[scalar-relativistic r2SCAN] tellurium–bismuth neutral-atom pair in isolation, lowest-energy spin-unrestricted solution found: twice the total spin projection (2S_z) at 0.9 Å = 1, twice the total spin projection (2S_z) at 1 Å = 1, twice the total spin projection (2S_z) at 1.1 Å = 1, twice the total spin projection (2S_z) at 1.2 Å = 1, twice the total spin projection (2S_z) at 1.3 Å = 1, twice the total spin projection (2S_z) at 1.4 Å = 1
[scalar-relativistic LDA] an isolated pair of neutral Cr and Mo atoms, lowest electronic state found, spin-unrestricted (remark: unlike r2SCAN's): twice the total spin projection (2S_z) at 0.4 Å = 0.00, twice the total spin projection (2S_z) at 0.5 Å = 2
[scalar-relativistic r2SCAN] tellurium–cesium neutral-atom pair in isolation, lowest-energy spin-unrestricted solution found: twice the total spin projection (2S_z) at 0.35 Å = 1, twice the total spin projection (2S_z) at 0.4 Å = 1, twice the total spin projection (2S_z) at 0.45 Å = 1, twice the total spin projection (2S_z) at 0.5 Å = 1, twice the total spin projection (2S_z) at 0.7 Å = 1, twice the total spin projection (2S_z) at 0.8 Å = 5
[scalar-relativistic Hartree-Fock] barium–lutetium neutral-atom pair in isolation, lowest-energy spin-unrestricted solution found (remark: unlike r2SCAN's): twice the total spin projection (2S_z) at 2.6 Å = 1, twice the total spin projection (2S_z) at 2.8 Å = 1
[scalar-relativistic r2SCAN] antimony–tungsten neutral-atom pair in isolation, lowest-energy spin-unrestricted solution found: twice the total spin projection (2S_z) at 0.5 Å = 3, twice the total spin projection (2S_z) at 0.6 Å = 1, twice the total spin projection (2S_z) at 0.7 Å = 1, twice the total spin projection (2S_z) at 0.8 Å = 1, twice the total spin projection (2S_z) at 0.9 Å = 1, twice the total spin projection (2S_z) at 1 Å = 1
[scalar-relativistic r2SCAN] zirconium–silver neutral-atom pair in isolation, lowest-energy spin-unrestricted solution found (remark: spin-contaminated, so the true ground state's may differ): twice the total spin projection (2S_z) at 0.45 Å = 1
[scalar-relativistic MP2] sodium–lutetium neutral-atom pair in isolation, lowest-energy spin-unrestricted solution found (remark: unlike r2SCAN's): twice the total spin projection (2S_z) at 0.8 Å = 2, twice the total spin projection (2S_z) at 0.9 Å = 2, twice the total spin projection (2S_z) at 1 Å = 2, twice the total spin projection (2S_z) at 1.3 Å = 2, twice the total spin projection (2S_z) at 3 Å = 0.00
[scalar-relativistic Hartree-Fock] vanadium–arsenic neutral-atom pair in isolation, lowest-energy spin-unrestricted solution found (remark: unlike r2SCAN's): twice the total spin projection (2S_z) at 0.9 Å = 2, twice the total spin projection (2S_z) at 1 Å = 4, twice the total spin projection (2S_z) at 1.6 Å = 4
[scalar-relativistic r2SCAN] palladium–platinum neutral-atom pair in isolation, lowest-energy spin-unrestricted solution found (remark: spin-contaminated, so the true ground state's may differ): twice the total spin projection (2S_z) at 0.45 Å = 0.00, twice the total spin projection (2S_z) at 0.5 Å = 0.00, twice the total spin projection (2S_z) at 0.6 Å = 0.00, twice the total spin projection (2S_z) at 0.7 Å = 0.00
[scalar-relativistic r2SCAN] an isolated pair of neutral Sc and Zr atoms, lowest electronic state found, spin-unrestricted: twice the total spin projection (2S_z) at 1.2 Å = 3, twice the total spin projection (2S_z) at 1.3 Å = 3, twice the total spin projection (2S_z) at 1.4 Å = 3, twice the total spin projection (2S_z) at 1.5 Å = 1, twice the total spin projection (2S_z) at 1.6 Å = 1, twice the total spin projection (2S_z) at 1.8 Å = 1
[scalar-relativistic ωB97M-V] germanium–lead neutral-atom pair in isolation, lowest-energy spin-unrestricted solution found (remark: unlike r2SCAN's): twice the total spin projection (2S_z) at 0.4 Å = 2, twice the total spin projection (2S_z) at 0.45 Å = 2
[scalar-relativistic Hartree-Fock] titanium–barium neutral-atom pair in isolation, lowest-energy spin-unrestricted solution found (remark: unlike r2SCAN's): twice the total spin projection (2S_z) at 1.2 Å = 6, twice the total spin projection (2S_z) at 1.3 Å = 6, twice the total spin projection (2S_z) at 1.4 Å = 6, twice the total spin projection (2S_z) at 2.6 Å = 6
[scalar-relativistic r2SCAN] antimony–tellurium neutral-atom pair in isolation, lowest-energy spin-unrestricted solution found: twice the total spin projection (2S_z) at 0.8 Å = 3, twice the total spin projection (2S_z) at 0.9 Å = 1, twice the total spin projection (2S_z) at 1 Å = 1, twice the total spin projection (2S_z) at 1.1 Å = 1, twice the total spin projection (2S_z) at 1.2 Å = 1, twice the total spin projection (2S_z) at 1.3 Å = 1
[scalar-relativistic r2SCAN] selenium–lead neutral-atom pair in isolation, lowest-energy spin-unrestricted solution found: twice the total spin projection (2S_z) at 0.35 Å = 0.00, twice the total spin projection (2S_z) at 0.4 Å = 2, twice the total spin projection (2S_z) at 0.45 Å = 2, twice the total spin projection (2S_z) at 0.6 Å = 2, twice the total spin projection (2S_z) at 0.7 Å = 0.00, twice the total spin projection (2S_z) at 0.8 Å = 0.00
[scalar-relativistic r2SCAN] an isolated pair of neutral Fe and Nb atoms, lowest electronic state found, spin-unrestricted: twice the total spin projection (2S_z) at 1.6 Å = 1
[scalar-relativistic r2SCAN] an isolated pair of neutral Cr and Zn atoms, lowest electronic state found, spin-unrestricted: twice the total spin projection (2S_z) at 0.7 Å = 2, twice the total spin projection (2S_z) at 0.8 Å = 2, twice the total spin projection (2S_z) at 0.9 Å = 2, twice the total spin projection (2S_z) at 1 Å = 2, twice the total spin projection (2S_z) at 1.1 Å = 2, twice the total spin projection (2S_z) at 1.4 Å = 6
[scalar-relativistic r2SCAN] an isolated pair of neutral Si and Ta atoms, lowest electronic state found, spin-unrestricted: twice the total spin projection (2S_z) at 1.2 Å = 3, twice the total spin projection (2S_z) at 1.3 Å = 3, twice the total spin projection (2S_z) at 1.4 Å = 3, twice the total spin projection (2S_z) at 1.5 Å = 3, twice the total spin projection (2S_z) at 1.6 Å = 3, twice the total spin projection (2S_z) at 1.8 Å = 3
[scalar-relativistic r2SCAN] hydrogen–platinum neutral-atom pair in isolation, lowest-energy spin-unrestricted solution found: twice the total spin projection (2S_z) at 1.3 Å = 1
[scalar-relativistic Hartree-Fock] aluminum–strontium neutral-atom pair in isolation, lowest-energy spin-unrestricted solution found (remark: unlike r2SCAN's): twice the total spin projection (2S_z) at 0.25 Å = 3, twice the total spin projection (2S_z) at 0.6 Å = 5, twice the total spin projection (2S_z) at 0.7 Å = 5, twice the total spin projection (2S_z) at 0.8 Å = 5, twice the total spin projection (2S_z) at 0.9 Å = 5, twice the total spin projection (2S_z) at 1.2 Å = 3
[scalar-relativistic ωB97M-V] argon–cadmium neutral-atom pair in isolation, lowest-energy spin-unrestricted solution found (remark: unlike r2SCAN's): twice the total spin projection (2S_z) at 0.4 Å = 2
[scalar-relativistic MP2] boron–iron neutral-atom pair in isolation, lowest-energy spin-unrestricted solution found (remark: unlike r2SCAN's): twice the total spin projection (2S_z) at 1.4 Å = 1
[scalar-relativistic r2SCAN] arsenic–mercury neutral-atom pair in isolation, lowest-energy spin-unrestricted solution found: twice the total spin projection (2S_z) at 2.6 Å = 3, twice the total spin projection (2S_z) at 2.8 Å = 3
[scalar-relativistic CCSD(T)] carbon–titanium neutral-atom pair in isolation, lowest-energy spin-unrestricted solution found (remark: unlike r2SCAN's): twice the total spin projection (2S_z) at 0.4 Å = 2, twice the total spin projection (2S_z) at 0.45 Å = 2, twice the total spin projection (2S_z) at 0.5 Å = 2
[scalar-relativistic Hartree-Fock] an isolated pair of neutral Ti and Xe atoms, lowest electronic state found, spin-unrestricted (remark: unlike r2SCAN's): twice the total spin projection (2S_z) at 1 Å = 4, twice the total spin projection (2S_z) at 1.6 Å = 4, twice the total spin projection (2S_z) at 1.8 Å = 2, twice the total spin projection (2S_z) at 2.6 Å = 2, twice the total spin projection (2S_z) at 2.8 Å = 2, twice the total spin projection (2S_z) at 3 Å = 2
[scalar-relativistic r2SCAN] rubidium–tin neutral-atom pair in isolation, lowest-energy spin-unrestricted solution found: twice the total spin projection (2S_z) at 0.3 Å = 3, twice the total spin projection (2S_z) at 0.35 Å = 3, twice the total spin projection (2S_z) at 0.4 Å = 3, twice the total spin projection (2S_z) at 0.45 Å = 5, twice the total spin projection (2S_z) at 0.5 Å = 3, twice the total spin projection (2S_z) at 0.6 Å = 5
[scalar-relativistic Hartree-Fock] oxygen–barium neutral-atom pair in isolation, lowest-energy spin-unrestricted solution found (remark: unlike r2SCAN's): twice the total spin projection (2S_z) at 0.25 Å = 2, twice the total spin projection (2S_z) at 0.45 Å = 2
[scalar-relativistic r2SCAN] boron–chlorine neutral-atom pair in isolation, lowest-energy spin-unrestricted solution found: twice the total spin projection (2S_z) at 1.3 Å = 0.00, twice the total spin projection (2S_z) at 1.4 Å = 0.00
[scalar-relativistic MP2] zirconium–xenon neutral-atom pair in isolation, lowest-energy spin-unrestricted solution found (remark: unlike r2SCAN's): twice the total spin projection (2S_z) at 0.6 Å = 2, twice the total spin projection (2S_z) at 1 Å = 0.00, twice the total spin projection (2S_z) at 1.1 Å = 0.00, twice the total spin projection (2S_z) at 1.3 Å = 0.00, twice the total spin projection (2S_z) at 1.4 Å = 2, twice the total spin projection (2S_z) at 1.5 Å = 2
[scalar-relativistic LDA] indium–rhenium neutral-atom pair in isolation, lowest-energy spin-unrestricted solution found (remark: unlike r2SCAN's): twice the total spin projection (2S_z) at 0.9 Å = 0.00, twice the total spin projection (2S_z) at 1.2 Å = 0.00
[scalar-relativistic PBE0] nickel–platinum neutral-atom pair in isolation, lowest-energy spin-unrestricted solution found (remark: unlike r2SCAN's): twice the total spin projection (2S_z) at 1.1 Å = 0.00
[scalar-relativistic LDA] manganese–palladium neutral-atom pair in isolation, lowest-energy spin-unrestricted solution found (remark: unlike r2SCAN's): twice the total spin projection (2S_z) at 1.4 Å = 1
[scalar-relativistic r2SCAN] helium–krypton neutral-atom pair in isolation, lowest-energy spin-unrestricted solution found: twice the total spin projection (2S_z) at 1.6 Å = 0.00, twice the total spin projection (2S_z) at 1.8 Å = 0.00, twice the total spin projection (2S_z) at 2 Å = 0.00, twice the total spin projection (2S_z) at 2.2 Å = 0.00, twice the total spin projection (2S_z) at 2.4 Å = 0.00, twice the total spin projection (2S_z) at 2.6 Å = 0.00